polar orthorhombic (Pca21) HfO2 with Gd on 6.25% of the cation sites, Si on 3.12% of the cation sites and compensating vacancies on 1.56% of the O sites, stress-free, one quasi-random Hf29Gd2SiO63 cell | HSE06 on r2SCAN+rVV10 geometries (remark: not checked against measurements; 4f levels left out) | calculated Eg (counting any defect levels): 5.61 eV
Hf₀.₅Zr₀.₅O₂, tetragonal, S.G. P42/nmc, cation sites 3.12% Al and 3.12% Ta, no applied stress, one SQS realization with cell contents Hf₁₅Zr₁₅AlTaO₆₄ | DFT-PBEsol (remark: not checked against measurements) | calculated Eg (counting any defect levels): 3.95 eV
anatase TiO2 with 2 In for Ti and 2 Sb for Ti in 8 formula units, lowest arrangement found, stress-free, space group P2221 | DD-PBE0 on r2SCAN+rVV10 geometries (remark: not checked against measurements) | calculated Eg: 4.69 eV
polar orthorhombic (Pca21) ZrO2 with Ca on 6.25% of the cation sites and W on 6.25% of the cation sites, stress-free, one quasi-random Zr28Ca2W2O64 cell | hybrid DFT (HSE06) (remark: not checked against measurements) | calculated Eg (counting any defect levels): 4.19 eV
HfO₂:Ba (Pca2₁, 3.12% cation-site substitution, 1.56% of O sites vacant for charge balance), (001) thin film under +1% biaxial strain, one quasirandom Hf₃₁BaO₆₃ supercell | DFT-PBEsol (remark: not checked against measurements) | calculated Eg (counting any defect levels): 3.87 eV
wurtzite AlN with Y on 33.3% of the cation sites, (0001) film at +3% biaxial strain, one quasi-random Al32Y16N48 cell | r2SCAN+rVV10 (remark: the same calculation in HSE06 missed its lab check) | calculated Eg (counting any defect levels): 2.91 eV
monoclinic (P21/c) Hf0.5Zr0.5O2 with Si on 6.25% of the cation sites and uncompensated vacancies on 3.12% of the O sites, stress-free, one quasi-random Hf15Zr15Si2O62 cell | DFT (r2SCAN) (remark: not checked against measurements) | calculated Eg (counting any defect levels): 1.54 eV
bilayer of WSSe (Se-W-S from the bottom) on MoSSe (S-Mo-Se from the bottom) in AbA CbC stacking, site letters run upward, cations lowercase and anions uppercase, layers constrained to equal in-plane lattice constants | rev-vdW-DF2 with spin-orbit coupling (remark: not checked against measurements) | calculated Eg: 1.16 eV
cation-codoped polar orthorhombic HfO₂ containing Ba (3.12% of cation sites) and Nb (6.25% of cation sites), no applied stress, one SQS realization with cell contents Hf₂₉Nb₂BaO₆₄ | hybrid DFT (HSE06) (remark: not checked against measurements) | calculated Eg (counting any defect levels): 4.44 eV
B3-type AlN with cation-site occupancies of 8.33% Ca and 4.17% V, no applied stress, one SQS realization with cell contents Al₄₂Ca₄V₂N₄₈ | HSE06 on r2SCAN+rVV10 geometries (remark: this method missed its lab check) | calculated Eg (counting any defect levels): 1.58 eV
zb-AlN:Er with Er on 41.7% of cation sites, no applied stress, one SQS realization with cell contents Al₂₈Er₂₀N₄₈ | HSE06 on r2SCAN+rVV10 geometries (remark: this method missed its lab check; 4f levels left out) | calculated Eg (counting any defect levels): 3.43 eV
In/Sb co-substituted rutile TiO₂ (1 In and 1 Sb per 8 f.u., each replacing one Ti), lowest-energy configuration found, relaxed to zero stress, space group Cm | DFT-PBEsol (remark: not checked against measurements) | calculated Eg: 1.90 eV
Y,F-codoped monoclinic Hf₀.₅Zr₀.₅O₂ (P21/c) with Y on 6.25% of cation sites and F on 3.12% of anion sites, no applied stress, one SQS realization with cell contents Hf₁₅Zr₁₅Y₂O₆₂F₂ | DFT-PBEsol (remark: not checked against measurements) | calculated Eg (counting any defect levels): 3.81 eV
layered hexagonal (held flat) AlN with Zn on 8.33% of the cation sites and V on 4.17% of the cation sites, stress-free, one quasi-random Al42Zn4V2N48 cell | HSE06 on r2SCAN+rVV10 geometries (remark: this method missed its lab check) | calculated Eg (counting any defect levels): 1.50 eV
Sb-doped monoclinic ZrO₂ (P21/c) with Sb on 12.5% of cation sites and charge-compensating vacancies on 3.12% of O sites, no applied stress, one SQS realization with cell contents Zr₂₈Sb₄O₆₂ | hybrid DFT (HSE06) (remark: not checked against measurements) | calculated Eg (counting any defect levels): 3.14 eV
vacancy-compensated Be-doped wurtzite Al₀.₇₅Sc₀.₂₅N (Be on 6.25% of cation sites, vacancies on 2.08% of N sites), no applied stress, one SQS realization with cell contents Al₃₃Sc₁₂Be₃N₄₇ | HSE06 on r2SCAN+rVV10 geometries (remark: this method missed its lab check) | calculated Eg (counting any defect levels): 3.36 eV
ZrO₂:Ti (Pca2₁, Ti on 6.25% of cation sites), ε = -2% (biaxial), (111) film, Zr₃₀Ti₂O₆₄ SQS supercell, uniform P reversal, oxygen moving across the cation planes via a Pbcm structure | HSE06 on r2SCAN+rVV10 geometries | calculated Eg (at the transition state): 4.84 eV
bilayer of MoSSe (Se-Mo-S from the bottom) on MoSSe (S-Mo-Se from the bottom) in AbA CbC stacking, stacking sequence read from the bottom up, capital letters denote anions | r2SCAN+rVV10 (remark: not checked against measurements) | calculated Eg: 1.49 eV
cation-codoped polar orthorhombic ZrO₂ containing Ca (3.12% of cation sites) and Mo (3.12% of cation sites), zero stress, single Zr₃₀CaMoO₆₄ SQS, lowest-energy unconstrained switching path found, 32 f.u. reversed | HSE06 on r2SCAN+rVV10 geometries | calculated Eg (at the transition state): 3.57 eV
ZrO₂:Y (Pca2₁, 6.25% cation-site substitution, 1.56% of O sites vacant for charge balance), (111) thin film under 0% biaxial strain, one quasirandom Zr₃₀Y₂O₆₃ supercell | HSE06 on r2SCAN+rVV10 geometries (remark: not checked against measurements) | calculated Eg (counting any defect levels): 4.84 eV
HfO₂:Ti (Pca2₁, Ti on 12.5% of cation sites), (111) thin film under 0% biaxial strain, one quasirandom Hf₂₈Ti₄O₆₄ supercell | HSE06 on r2SCAN+rVV10 geometries (remark: not checked against measurements) | calculated Eg (counting any defect levels): 4.59 eV
ZnO:Mg (16.7 cat%), layered hexagonal structure with the layers fixed flat, on a wurtzite-phase (0001) template at +1% epitaxial strain, single quasirandom Zn₄₀Mg₈O₄₈ supercell | r2SCAN+rVV10 (remark: the same calculation in HSE06 missed its lab check) | calculated Eg (counting any defect levels): 1.91 eV
polar orthorhombic (Pca21) ZrO2, (011) film at +1% biaxial strain | DFT (LDA) (remark: not checked against measurements) | calculated Eg: 3.86 eV
layered hexagonal (held flat) GaN with Dy on 25% of the cation sites, stress-free, one quasi-random Ga36Dy12N48 cell | HSE06 on r2SCAN+rVV10 geometries (remark: this method missed its lab check; 4f levels left out) | calculated Eg (counting any defect levels): 2.17 eV
tetragonal (P42/nmc) Hf₀.₅Zr₀.₅O₂:Er with Er at a cation-site fraction of 6.25% and compensating V_O at an O-site fraction of 1.56%, no applied stress, one SQS realization with cell contents Hf₁₅Zr₁₅Er₂O₆₃ | hybrid DFT (HSE06) (remark: not checked against measurements; 4f levels left out) | calculated Eg (counting any defect levels): 5.83 eV
Al₀.₇₅Sc₀.₂₅N (wurtzite), Hf content 6.25% of cation sites, compensating cation vacancies 2.08% of cation sites, (0001) thin film under -3% biaxial strain, one quasirandom Al₃₂Sc₁₂Hf₃N₄₈ supercell | HSE06 on r2SCAN+rVV10 geometries (remark: this method missed its lab check) | calculated Eg (counting any defect levels): 3.51 eV
Hf₀.₅Zr₀.₅O₂:La (Pca2₁, 6.25% cation-site substitution, 1.56% of O sites vacant for charge balance), no applied stress, one SQS realization with cell contents Hf₁₅Zr₁₅La₂O₆₃ | hybrid DFT (HSE06) (remark: not checked against measurements) | calculated Eg (counting any defect levels): 5.06 eV
Sr₂TiO₄ (Ruddlesden-Popper), (001) film clamped to the lattice of SrMoO3, space group Fmm2 | DFT (LDA) (remark: not checked against measurements; its symmetry isn't settled) | calculated Eg: 1.87 eV
polar orthorhombic (Pca21) HfO2 with Al on 6.25% of the cation sites, Ce on 3.12% of the cation sites and compensating vacancies on 1.56% of the O sites, stress-free, one quasi-random Hf29Al2CeO63 cell, lowest unconstrained path found for polarization reversal in 32 formula units | HSE06 on r2SCAN+rVV10 geometries | calculated Eg (at the transition state): 3.85 eV
B3-type GaN with cation-site occupancies of 4.17% Mg and 2.08% Nb, no applied stress, one SQS realization with cell contents Ga₄₅Mg₂NbN₄₈ | HSE06 on r2SCAN+rVV10 geometries (remark: this method missed its lab check) | calculated Eg (counting any defect levels): 2.76 eV
polar orthorhombic (Pca21) Hf0.5Zr0.5O2 with Pb on 9.38% of the cation sites and compensating vacancies on 4.69% of the O sites, stress-free, one quasi-random Zr15Hf14Pb3O61 cell, uniform polarization reversal with the polar and spacer layers swapping roles | HSE06 on r2SCAN+rVV10 geometries | calculated Eg (at the transition state): 4.11 eV
ZrO₂ + 6.25 at.% La (cation basis), orthorhombic Pbca, antipolar, with 1.56% of O sites empty to balance the dopant charge, no applied stress, one SQS realization with cell contents Zr₃₀La₂O₆₃ | HSE06 on r2SCAN+rVV10 geometries (remark: not checked against measurements) | calculated Eg (counting any defect levels): 5.00 eV